[hybrid DFT (HSE06)] gamma-Si3N4 [Fd-3m], +4.5% uniaxial strain along [111]: theoretical band-gap energy = 4.30 eV [experiment: unstrained Si3N4 (γ, spinel, Fd-3m): band gap 5.05 eV]